Computed values

pair of neutral Cd and Cs atoms in vacuum, most stable electronic state found, E = 0 for the dissociated atoms; scalar-relativistic PBE0 (remark: not checked against measurements); pair interaction energy at an interatomic distance of 2.4 Å: 2.845 eV; pair interaction energy at an interatomic distance of 2.6 Å: 1.738 eV; pair interaction energy at an interatomic distance of 2.8 Å: 1.107 eV; pair interaction energy at an interatomic distance of 3 Å: 0.630 eV; pair interaction energy at an interatomic distance of 3.25 Å: 0.258 eV; pair interaction energy at an interatomic distance of 3.5 Å: 0.058 eV
CH3 on H-terminated Si0.5Ge0.5(100)-(2×1), with one H per dimer atom, coverage 0.82 per nm², reacted: CH4 (with H from the surface, unbound); RPBE-D3//r²SCAN+rVV10 (remark: not checked against measurements; one random arrangement of the alloy; other products may be lower); adsorption energy with surface reaction, referenced to the gas-phase molecule (exothermic negative): -1.80 eV
bare RuAl(110), surface Ru atom (bonded to 6 Al and 4 Ru, and to Cl of the adsorbate; level with the adsorbate-free surface's top heavy atom; one of 2 alike) beside reacted HfCl4 (split into Cl3Hf (on Al and Ru) and Cl (on Al and Ru)), coverage 1.00 per nm²; r²SCAN+rVV10 (remark: other products may be lower); shortest Ru-Al bond distance: 2.52 Å; maximum bond distance r_max(Ru–Al): 2.68 Å; shortest Ru–Ru bond length: 2.92 Å; max. Ru-Ru bond distance: 3.05 Å; Ru–Cl(ads) bond length: 2.48 Å
amorphous WO3 with 4.1 OH per nm² (a model of tungsten's native oxide) versus amorphous SiO2 with 4.1 OH per nm², initial uptake of MoCl5 after the inhibitor bis(dimethylamino)dimethylsilane (100 Pa; a layer with a one-molecule gap in each cell wherever it stays), precursor at 10 Pa; transition-state theory on r²SCAN+rVV10 (no better than guessing on published processes) (remark: this method missed its lab check on sticking probabilities; first steps on ideal surfaces, not a film's selectivity; one patch of a glass that a learned potential made; the slab has a lower form; this approach missed its lab check on selectivity; uptake on oxidised W is rough); log10 of the uptake rate on oxidised W over that on SiO2 at 250 °C: 4.9
InGaZnO4 in P2/m, Au on Ga's site, with its cations ordered, net spin 0 μB at charge 0 and 1 μB at charge -1; DD-r²SCAN (remark: such values missed their lab check); PL FWHM (0 K, hole capture, initial charge -1): 0.43 eV
the reaction C2H4* + O* → CH2CH* + OH* on Ni(111); rev-vdW-DF2 (remark: this method missed its lab check); energy barrier measured from the isolated adsorbed reactants: 1.24 eV
reaction MoOCl4* + SiCl3* → MoOCl3* + SiCl4* on the Si-terminated Mo3Si(110) surface; RPBE//rev-vdW-DF2 (remark: this method puts whole depositions too far uphill); ΔE of reaction with adsorbates at infinite separation: 0.59 eV
amorphous SiO2 with 4.1 OH/nm², reaction O-H* + Ru(C6H6)(chd) → O-Ru(C6H6)(chd·H)* (Ru(C6H6)(chd) = (benzene)(1,3-cyclohexadiene)ruthenium), 1.45 nm² of surface per supercell; HSE06-D3(BJ)//r²SCAN+rVV10 (remark: r2SCAN+rVV10 missed its lab check on barriers; a lower path may exist; one patch of a glass that a learned potential made; the slab has a lower form); ΔE‡ (from the adsorbed state): 0.86 eV; ΔETS (vs. separated reactants): -0.33 eV
amorphous Al2O3 with 7.2 OH/nm², reaction O-H* + MoF6 → O-MoF5* + HF at a full inhibitor layer of bis(dimethylamino)dimethylsilane (bound by SiMe2(NMe2)2 + H* → SiC4H12N* + C2H7N; 1.8 per nm²), 1.11 nm² of surface per supercell; HSE06-D3(BJ)//r²SCAN+rVV10 (remark: not checked against measurements; its electronic state is in doubt; one patch of a glass that a learned potential made; the slab has a lower form; the top may be a constrained point on the way into the layer); ΔETS (vs. separated reactants): 0.10 eV; transition-state energy difference between the inhibited and uninhibited surfaces (inhibited − uninhibited, each at its best site): 1.36 eV
formation of cyclo[CCH(O)CHCH2CHCH]* and H* from cyclo[CH(O)CHCH2CHCHCH]* on the Ir(211) facet; RPBE//rev-vdW-DF2; Ea from the adsorbed reactant: 1.46 eV
gaseous ZrH2F⁻, triplet, anion of: fluorodihydridozirconium; ωB97X-D3(BJ) (remark: a ground state's spin is unsure); Hirshfeld charge of the zirconium atom: -0.07 e; Hirshfeld net atomic charge on each hydrogen: -0.28 e; Hirshfeld charge of the fluorine atom: -0.36 e; Hirshfeld spin density on Zr: 1.91; Hirshfeld spin population per H atom: 0.04; Hirshfeld spin density on F: 0.02
N occupying the oxygen site in amorphous 1:4:1 In-Ga-Zn oxide, at the oxygen position bound to gallium at 1.85, 1.90 and 2.13 Å and to zinc at 2.20 Å before defect formation; r²SCAN (remark: a learned potential made the glass; not checked against measurements, and a related check on crystals missed; one site in one model); O vacancy filling energy relative to ½N2 (q = 0 empty, q = -1 filled, EF at the CBM, negative if exothermic): -0.07 eV; O vacancy filling energy relative to ½N2 (q = +2 empty, q = -1 filled, EF at the CBM, negative if exothermic): 0.14 eV
dipalladium silicide in P-62m, hexagonal, Pd_Si-V_Si pair; r²SCAN (remark: this method missed its lab check on diffusion in compounds; a lower path may exist; may not be converged with the cell's size; the crystal distorts easily, so it may depend on the cell); activation energy for migration within the ab plane: 1.81 eV; basal-plane diffusion activation energy Q, E_f + Em, stoichiometric composition at 300 °C: 4.79 eV
CH3C adsorbed on the (110) facet of tetragonal-phase MoSi2 terminated by molybdenum and silicon; RPBE//rev-vdW-DF2 (remark: the same calculation in rev-vdW-DF2 missed its lab check); E_f (vs. CH4(g), H2(g)): 1.59 eV
gas-phase dissociative ionization e⁻ + OEt → C2H5⁺ + O + 2 e⁻, parent molecule: ethoxyl radical; PBE0-D3(BJ)//ωB97X-D3(BJ) (remark: not checked against measurements; a structure keeps a stray imaginary mode); thermochemical threshold at 0 K: 12.15 eV
oxygen vacancy with 2 incorporated fluorine atoms near the interface of amorphous Al2O3 on amorphous InGaZn4O7, in the amorphous InGaZn4O7, 0.2 Å away from interface 2; HISS (remark: one site in one model; a lower structure may be missing; not checked against measurements); ΔE of the passivation reaction with F2 molecules as reference, EF = midgap of a-InGaZn4O7 (ΔE < 0 exothermic): -6.38 eV; passivation reaction energy (negative if exothermic) from 2 HF, releasing H2, Fermi level at mid-gap of amorphous InGaZn4O7: -0.30 eV